Calculated properties

| compound | space group | system | functional | remark | result |
|---|---|---|---|---|---|
| bare (001) surface of the monoclinic polymorph of HfO2 | - | ordered monolayer of the phosphonic acid C12H27O3P (R-PO(OH)2 → RPO3H* + H*, R = dodecyl, H* on a surface anion), molecular coverage 2.53 nm⁻², 2 per periodic cell | rev-vdW-DF2 | not checked against measurements; protons moved, so the layer isn't quite the equation's product; includes a rearrangement of the surface | energy of reaction per attached molecule starting from the unfunctionalised substrate and the gas (negative if downhill) -4.59 eV; grafting energy per unit area from the vapour onto the ungrafted surface (negative = favourable) -11.6 eV/nm² |
| TlLa3C | Pm-3m, No. 221 | r2SCAN-optimized geometry | r2SCAN + SOC | - | mean Fermi velocity vF 3.21 ×10⁵ m/s |
| gaseous TeCl(NEtMe) | - | name: chloro(ethylmethylamido)tellurium | r2SCAN-D4//ωB97X-D3(BJ) | not checked against measurements; the ion is at best metastable | first adiabatic ionization energy 7.50 eV |
| α-quartz SiO2 | P3221 | interstitial Si, net spin 0 μB at charge +2 and 1 μB at charge +1, in a metastable form at charge +1 | r2SCAN meta-GGA | one vibration describes it poorly; such values missed their lab check | HR factor, q = +2, starting at the q = +1 geometry 50; effective harmonic phonon energy of the q = +2 potential energy curve in the +2/+1 configuration coordinate diagram 19 meV; HR factor, q = +1, starting at the q = +2 geometry 89; effective harmonic phonon energy of the q = +1 potential energy curve in the +2/+1 configuration coordinate diagram 17 meV; spectral width of the emission at T = 0 K (e⁻ capture, initial q = +2) 0.53 eV; emission FWHM at 0 K for hole capture in charge state +1 0.50 eV |
| the aqueous cleavage of the Si-N bond of Si(CH3)(NH2)2-NHSiH3 (a cluster model of SiCN) by F⁻ | - | 3 further explicit waters, etchant at 1 mol/L, associative path | ωB97M-V/SMD//B3LYP-D4 | this method missed its lab check | reactant complex (RC) electronic energy relative to infinitely separated reactants -44.7 kJ/mol; electronic energy of the first transition state (Si-F bond formation) relative to the separated reactants -1.7 kJ/mol; first-intermediate (adduct) electronic energy relative to the free reactants -27.9 kJ/mol; relative electronic energy of TS2 (H transfer, separated reactants as zero) 13.8 kJ/mol; Eel(INT2, adduct) − Eel(separated reactants) 2.4 kJ/mol; ΔE(TS3, Si–N cleavage) relative to isolated reactants 5.1 kJ/mol |
| Cu(110) + 2.8 Br/nm² (adsorbed on the bare surface) | - | removal of one surface atom as Cu(g), simulation cell with a 0.72 nm² cross-section parallel to the surface | RPBE//r2SCAN+rVV10 | not checked against measurements; an upper bound | energy of removal at the most favourable site found, using surface ligands where any are needed 3.30 eV |
| LuPdGa | Pnma | r2SCAN structure, axes b < a < c | LAK | - | resistivity–mean free path product for transport along a, constant-λ approximation 11.1 ×10⁻¹⁶ Ω m²; ρ₀λ product along b (constant mean free path approximation) 12.3 ×10⁻¹⁶ Ω m²; ρ₀λ product along c (constant mean free path approximation) 22.7 ×10⁻¹⁶ Ω m²; ρ0λ from the directionally averaged conductivity in the constant-mean-free-path approximation 13.9 ×10⁻¹⁶ Ω m² |
| H⁺ elimination from ZnH(SiH3)⁺ in vacuum to yield Zn(SiH3) | - | - | ωB97M-V//ωB97X-D3(BJ) | not checked against measurements | fragmentation energy at 0 K 7.63 eV |